First-principles data

formula & symmetry & case & functional & result \\
\hline
(0 1 0)-oriented orthorhombic CdHgS$_{2}$ surface & Pna2$_{1}$, No. 33 & CdHgS2 termination above CdHgS2, from the bulk band edges & hybrid DFT (HSE06) & IP 6.2 eV \\
orthorhombic AlZn$_{2}$O$_{2}$N & Cmc2$_{1}$, No. 36 & neutral N vacancy, N-rich & DFT (r2SCAN) & formation energy without structural relaxation 3.91 eV \\
cubic Y2O3 & Ia-3 & Al on Y's site next to Ca on Y's site & DFT (r2SCAN) & E$_{b}$ for Al$_{Y}$[+] + Ca$_{Y}$[-] → (Al$_{Y}$-Ca$_{Y}$)[0] (energy released on pairing) 0.46 eV; E$_{b}$ for Al$_{Y}$[0] + Ca$_{Y}$[-] → (Al$_{Y}$-Ca$_{Y}$)[-] (energy released on pairing) 0.10 eV \\
Heusler ScNi2Sn & Fm-3m & (111) surface, ending in half a plane of Sc over Ni & DFT (r2SCAN) & electron work function 2.9 eV \\
(1 1 0)-oriented kesterite-type copper magnesium tin selenide surface & - & Se termination above CuSn, from the bulk band edges & hybrid DFT (HSE06) & IP 5.4 eV \\
cubic diamond (carbon) & - & pair made of a substitutional P dopant and a substitutional Si dopant & hybrid DFT (HSE06) & (+/-) defect level above the top of the valence band 4.64 eV; (+/-) defect level below the bottom of the conduction band 0.66 eV \\
(0001)-oriented trigonal CrCaTeO$_{6}$ surface & P-31c, No. 163 & a half layer of Ca termination above 3 O, from the bulk band edges & DFT (r2SCAN) & IP 4.6 eV \\
monoclinic alumina & C2/m, No. 12 & Mo hopping between interstitial positions, θ-phase, +2 charge state, unpaired electrons: 2 & hybrid DFT (HSE06) & energy barrier for migration along [0 1 0] 0.94 eV \\